Simulation summary

r2SCAN+rVV10 run on polar orthorhombic (Pca21) Hf₀.₅Zr₀.₅O₂ with Y on 6.25% of the cation sites and compensating vacancies on 1.56% of the O sites, film constrained in plane to the (111) net of the polar phase, biaxially strained by -1%, own lowest-energy orientation, alloy modeled by one Hf₁₅Zr₁₅Y₂O₆₃ SQS finished: effective coordination number of Y = 6.4, mean bond length of Y = 2.248 Å, effective coordination number of Hf = 6.7, mean bond length of Hf = 2.125 Å, effective coordination number of Zr = 6.6, mean bond length of Zr = 2.136 Å